Calculated properties

CuBiBr2I2 (P2/m) (at 1.5 GPa) was studied in vdW-DF-C09, where its conduction-band effective mass equals 0.38 m₀.

Within optB88-vdW, Ba$_4$Y$_2$ScInSe$_{10}$ (Cm, no. 8) is found to have a conduction-band effective mass of 0.48 m₀.

ordered W$_{0.75}$Mo$_{0.25}$O$_3$ (Pmm2, no. 25) (-1.2% uniaxial strain along [010]) was studied in PBE (remark: doubtful), where its conduction-band effective mass equals 0.24 m₀.

Within PBE, cubic In$_2$Ge$_2$O$_7$ (-0.5% biaxial strain in the (110) plane) is found to have a conduction-band effective mass of 0.17 m₀.

GeSSe (P3m1, no. 156) was studied in r2SCAN (remark: doubtful: the gap is so narrow that the bands may be inverted), where its conduction-band effective mass equals 0.28 m₀.

Within PW91, GaAl2AsSb2 (Pm) (+0.75% shear strain between [010] and [100]) is found to have a conduction-band effective mass of 0.04 m₀.

GeSn5N8 (I-4) was studied in r2SCAN, where its conduction-band effective mass equals 0.10 m₀.

Within r2SCAN, ordered CdS$_{0.75}$Se$_{0.25}$ (P3m1, no. 156) is found to have a conduction-band effective mass of 0.14 m₀.

Within PBEsol, YAl$_5$N$_6$ (P2/m, no. 10) is found to have a conduction-band effective mass of 0.42 m₀.

ordered Mo$_{0.75}$W$_{0.25}$Te$_2$ (Imm2, no. 44) (-2% biaxial strain in the (010) plane) was studied in r2SCAN+rVV10 (remark: doubtful), where its conduction-band effective mass equals 0.45 m₀.

Within r2SCAN, YAlGa$_6$N$_8$ (C2/m, no. 12) is found to have a conduction-band effective mass of 0.22 m₀.

Within PBE+D4, α-quartz SiO$_2$ (P3$_1$21, no. 152) is found to have a conduction-band effective mass of 0.50 m₀. When SiO2 (amorphous) is measured, the electron mass is 0.5 m_e (film, tunnelling effective mass, thermally grown thin oxide, Fowler-Nordheim tunnelling).